{"formula": "TaTi₂", "sg": "P2₁/m", "case": "Ag_Ti defect (site 1 of 8), 1 in 32", "xc": "r2SCAN+SOC", "density of states within about 0.4 eV of the Fermi energy [states/eV per atom]": 1.355}
{"formula": "Cu₂SrO₃", "sg": "Cmmm", "xc": "r2SCAN+SOC", "density of states within about 0.4 eV of the Fermi energy [states/eV per atom]": 0.297}
{"formula": "V5B2Ge", "sg": "Fmmm", "case": "Ga substituting for Ge, 1 in 4", "xc": "GGA-PBEsol", "remark": "doubtful: it relaxed to a cell whose proportions differ from the given one's by over 8%", "density of states within about 0.4 eV of the Fermi energy [states/eV per atom]": 0.512}
{"formula": "Zr₂Hf₃Se₆Te₄", "sg": "P3m1", "case": "neutral V_Zr defect (site 2 of 2), 45-atom cell", "xc": "r2SCAN+D3(BJ)", "density of states within about 0.4 eV of the Fermi energy [states/eV per atom]": 0.161}
{"formula": "FeMoV₂", "sg": "Fm3̄m", "case": "Ru_Fe defect, 1 in 8", "xc": "r²SCAN", "density of states within about 0.4 eV of the Fermi energy [states/eV per atom]": 0.579}
{"formula": "PtNiS₂", "sg": "I4₁22", "xc": "GGA-PBEsol", "density of states within about 0.4 eV of the Fermi energy [states/eV per atom]": 0.454, "enthalpy of mixing ΔH_mix from the P42/mmc end members PtS and NiS [meV/atom]": 17.09}
{"formula": "AlRu₄Sc₂Mg", "sg": "P4/mmm", "case": "Sn_Al defect, 1 in 4", "xc": "r²SCAN", "density of states within about 0.4 eV of the Fermi energy [states/eV per atom]": 0.956}
{"formula": "Ga₅Rh₃", "sg": "P1̄", "xc": "r²SCAN", "density of states within about 0.4 eV of the Fermi energy [states/eV per atom]": 0.265}